| Crystal | Case | Method | Remark | Computed band gap (counting any defect levels) [eV] |
|---|---|---|---|---|
| Mg-Si co-doped wurtzite AlN with 8.33% Mg and 8.33% Si on the cation sites | (0001) film at -3% biaxial strain, one quasi-random Al40Mg4Si4N48 cell | HSE06 on r²SCAN+rVV10 geometries | this method missed its lab check | 5.25 |